## BaMgSe2 (R-3m), at 2 GPa
MACE-MPA-0 (machine-learned potential) results
lowest optical phonon at the zone centre (negative if imaginary): 100.5 cm⁻¹

## In2SeS (P3m1, #156)
PBE+D3(BJ) results
lattice constant a: 3.959 Å
lattice constant c: 16.33 Å
density: 5.106 g/cm³
mean distance to the nearest neighbour: 2.598 Å
shortest distance from S to its first shell of neighbours: 2.551 Å
longest distance from S to its first shell of neighbours: 2.552 Å

## La-123 (Ba2LaCu3O7), +1.5% biaxial strain parallel to (001)
DFT-PBEsol results
volume: 13.7 Å³/atom

## Pb3S2Se (P-3m1, #164), ε = +1.5% along [11-20], all other strain components zero
HSE06@PBE results
computed smallest direct gap: 0.638 eV